Calculated properties

Ge2 Te2 Ti1 Zr1 (P4mm, No. 99) by PBEsol → G_VRH 67.22 GPa, E_VRH 164.8 GPa, c11 169.8 GPa, c12 71.83 GPa, c13 67.16 GPa, c33 152.0 GPa
La5YO9 (lanthanum yttrium oxide) (P31m, No. 157) by PBEsol → compression modulus 127 GPa
BaMgBiF (barium magnesium bismuth fluoride) (P4/nmm, No. 129), +2% biaxial strain in the (001) plane by PBEsol → atomic volume 26.4 Å³/atom
AgSnGaF6 (silver tin gallium fluoride) (P312, No. 149), at 20 GPa by PBEsol (remark: without LO-TO splitting) → highest Γ-point phonon frequency 567 cm⁻¹
CsCuO2 (cesium copper oxide) (Cmcm, No. 63) by PBEsol+DMFT → largest paramagnetic-state d-shell local moment at long times 0.018 Bohr magnetons, largest instantaneous d-shell magnetic moment 0.825 Bohr magnetons
MgCd2Se3 (magnesium cadmium selenide) (P3m1, No. 156) by revM11 → theoretical direct gap Eg,dir 6.254 eV
ZrTaAlC (zirconium tantalum aluminum carbide) (Cm, No. 8) by rev-vdW-DF2 (remark: doubtful: it includes the strain energy of another functional's geometry) → E_f -0.63 eV per atom
BeSnAs2 (beryllium tin arsenide) (I-42d, No. 122), on the lattice of BeSnP2 by r2SCAN → mean nearest-neighbour (NN) spacing 2.269 Å, mean bond length between the As site and its 2 nearest neighbours 2.178 Å